Computed values

[PBEsol on HSE06 geometries] w-aluminium nitride, nearest-neighbor Mg_Al–H_i pair, charge -1, spin 1/2, about Cs symmetry, nucleus: Al with 4 N at 1.84 to 1.91 Å, 3.9 Å from the atom with the most spin, mean of 2 alike (remark: this charge is never the stable one; the isotropic part lacks core polarization): ²⁷Al isotropic hyperfine coupling constant = 46.3 MHz, axial part b of the aluminum-27 hyperfine interaction (A∥ = A_iso + 2b) = 3.92 MHz
[r²SCAN on HSE06 geometries] alpha-aluminium oxide in R-3c, Na_Al defect, charge -1, spin 1/2, about C1 symmetry, nucleus: Al with 6 O at 1.84 to 2.01 Å, 1.87 Å from the atom with the most spin (remark: the isotropic part lacks core polarization): ²⁷Al isotropic hyperfine coupling constant = -16.6 MHz, axial part b of the aluminum-27 hyperfine interaction (A∥ = A_iso + 2b) = 0.85 MHz